r²SCAN+rVV10 predicts that TaNb₂Ru in F-43m, no. 216 (fixed TaV₂Ru cell) has an electronic density of states near the Fermi level (within about 0.2 eV) of 0.489 states/eV per atom, an average Fermi velocity of 5.895 10⁵ m/s, a direction-averaged Drude plasma frequency of 6.565 eV and a ⟨ρλ⟩ (orientational average) of 8.658 10⁻¹⁶ Ω m².